Simulation summary

We ran r2SCAN meta-GGA on RuAl (Pm-3m, No. 221) (in compression along [100], other stresses relaxed) and found that its lateral strain normal to both the load axis and [010] at 12% axial compression is 4.1 %, its lateral strain normal to both the load axis and [010] at 14% axial compression is 5.0 % and its lateral strain normal to both the load axis and [010] at 16% axial compression is 6.1 %.
When TiN (Fm-3m, No. 225) (under a constant hydrostatic pressure of 8 GPa, in tension along [111], other stresses relaxed, stress and strain counted from the hydrostatic state) is calculated with r2SCAN meta-GGA, the transverse strain ε_[1-10] under an applied tensile strain of 15% is -2.9 % and the transverse strain ε_[1-10] under an applied tensile strain of 17.5% is -3.3 %.